Simulation summary

When O7RuY3 (space group Amm2, orthorhombic) is calculated with r2SCAN shifted to the HSE06 gap, the a-axis refractive index at 589 nm is 2.44, the b-axis refractive index at 589 nm is 2.41 and the c-axis refractive index at 589 nm is 2.39. When B2CeFO4 (space group Pbca, orthorhombic) is calculated with r2SCAN+U shifted to the HSE06 gap, the a-axis refractive index at 589 nm is 1.60, the b-axis refractive index at 589 nm is 1.67 and the c-axis refractive index at 589 nm is 1.68. We ran r2SCAN+rVV10 shifted to the HSE06 gap on NaLi2I2Br (space group Cmc21) and found that its a-axis refractive index at 589 nm is 1.75, its b-axis refractive index at 589 nm is 1.76 and its c-axis refractive index at 589 nm is 1.76. When CsCuPuSe3 (space group Cmcm, orthorhombic) is calculated with r2SCAN+rVV10 shifted to the HSE06 gap, the a-axis refractive index at 589 nm is 2.44, the b-axis refractive index at 589 nm is 2.51 and the c-axis refractive index at 589 nm is 1.63. When F6K2SnZn (space group R-3, rhombohedral) is calculated with r2SCAN shifted to the HSE06 gap, the refractive index at 589 nm (E ⊥ c) is 1.66 and the c-axis refractive index at 589 nm is 1.67. We ran r2SCAN+rVV10 shifted to the HSE06 gap on C6H6AgNO4 (space group P2_1/c, monoclinic) and found that its refractive index at 589 nm for light polarized at 28° to a is 1.62, its index of refraction at 589 nm for light polarized 25° from the c-axis is 2.00 and its b-axis refractive index at 589 nm is 2.18. We ran r2SCAN+rVV10 shifted to the HSE06 gap on C4H3O2N2I (space group P2_1, monoclinic) and found that its a-axis refractive index at 589 nm is 1.80, its b-axis refractive index at 589 nm is 1.91 and its n(589 nm, E ⊥ ab) is 2.00. When As3Cu2Mg3O12 (space group C2/c, monoclinic) is calculated with r2SCAN shifted to the HSE06 gap, the index of refraction at 589 nm for light polarized 7° from the c-axis is 1.74, the principal refractive index at 589 nm (axis close to the bc-plane normal) is 1.77 and the b-axis refractive index at 589 nm is 1.81. When MgPt3O6 (space group Cmmm) is calculated with r2SCAN shifted to the HSE06 gap, the a-axis refractive index at 589 nm is 3.02, the b-axis refractive index at 589 nm is 3.06 and the c-axis refractive index at 589 nm is 2.60. We ran r2SCAN+rVV10 shifted to the HSE06 gap on FrLiSe2Zn (space group I-4m2, tetragonal) and found that its refractive index at 589 nm (E ⊥ c) is 2.37 and its c-axis refractive index at 589 nm is 2.31. When BaPuO2(TeO3)2 (space group C2/m) is calculated with r2SCAN+rVV10 shifted to the HSE06 gap, the refractive index at 589 nm for light polarized at 52° to a is 1.97, the b-axis refractive index at 589 nm is 2.10 and the index of refraction at 589 nm for light polarized 31° from the c-axis is 2.15. When C14H10BrN3O3 (space group P1, triclinic) is calculated with r2SCAN+rVV10 shifted to the HSE06 gap, the index of refraction at 589 nm for light polarized 48° from the c-axis is 1.53, the refractive index at 589 nm for light polarized at 36° to a is 2.03 and the 589 nm refractive index along an indicatrix axis inclined at 41° to b is 2.35. When Cl6Cu2K2Mg (space group C2/m, monoclinic) is calculated with r2SCAN+rVV10 shifted to the HSE06 gap, the index of refraction at 589 nm for light polarized 9° from the c-axis is 1.74, the b-axis refractive index at 589 nm is 1.76 and the principal refractive index at 589 nm (axis close to the bc-plane normal) is 1.78. When CuCNH2S2 (space group P2_12_12_1, orthorhombic) is calculated with r2SCAN shifted to the HSE06 gap, the a-axis refractive index at 589 nm is 2.69, the b-axis refractive index at 589 nm is 2.14 and the c-axis refractive index at 589 nm is 2.49. When C4H4CuIN2S (space group P-1, triclinic) is calculated with r2SCAN+rVV10 shifted to the HSE06 gap, the refractive index at 589 nm for light polarized at 32° to a is 2.15, the refractive index at 589 nm for light polarized at 58° to a is 2.38 and the index of refraction at 589 nm for light polarized 6° from the c-axis is 2.55. When rhombohedral perovskite AlBiO3 is calculated with r2SCAN shifted to the HSE06 gap+SOC, the refractive index at 589 nm (E ⊥ c) is 2.48 and the c-axis refractive index at 589 nm is 2.39.